Simulation summary

the Zr₂WVC₄(112̄0) surface (R3m) (6.3 Å thick film) was studied in r2SCAN meta-GGA, where its density of states within about 0.2 eV of the Fermi level equals 0.427 states/eV per atom.

the Hf₂Ni₃CuAl₂(112̄0) surface (P3m1) (4.1 Å thick film) was studied in r2SCAN+rVV10, where its work function equals 4.44 eV.

Within v2-sregTM, CaMg₃Zn₈ (Cm) is found to have a density of states within about 0.4 eV of the Fermi level of 0.304 states/eV per atom.

A neutral Al vacancy (9-fold site) in Ca₃Al₄Sn₂ (P31m) (54-atom supercell, elemental reference states) was studied in r2SCAN meta-GGA, where its formation energy equals 0.98 eV.

A neutral Ag vacancy in Zr₅AgSn₃ (P6₃/mcm) (36-atom supercell, elemental reference states) was studied in r2SCAN meta-GGA, where its formation energy equals 0.29 eV.

the RbNiBr₃(112̄0) surface (P6₃/mmc) (10.9 Å thick film) was studied in PBEsol+DMFT (remark: not the ground state), where its largest lasting moment of a d shell in the paramagnet equals 1.885 μB and its largest instantaneous moment of a d shell equals 1.917 μB.

AgZn₂AlSe₄ (I4̄2m) was studied in r2SCAN meta-GGA, where its lattice constant a equals 5.814 Å and its lattice constant c equals 11.20 Å.

A (110) thin film of GdPtSi (thickness: approx. 7 Å) was studied in r2SCAN meta-GGA, where its magnetic moment equals 2.44 μB per atom.

Within HSE06 hybrid DFT, the (100) surface of Co2ZrGe2 (I4/mmm) (3.8 Å film) (remark: doubtful: it includes the strain energy of another functional's geometry) is found to have a surface energy of 2.07 J/m².

A neutral Bi interstitial in Cs2NaBiCl6 (Fm-3m) (30-atom cell) was studied in r2SCAN meta-GGA, where its largest shift of a host atom equals 0.908 Å.

La₂Pt₄CuSi₃ (C222) was studied in r2SCAN meta-GGA, where its density of states within about 0.4 eV of the Fermi level equals 0.485 states/eV per atom.

Within HSEsol, the CaIrCoSi₂(100) surface (I4̄m2) (7.9 Å thick film) is found to have a computed band gap of 0.00 eV.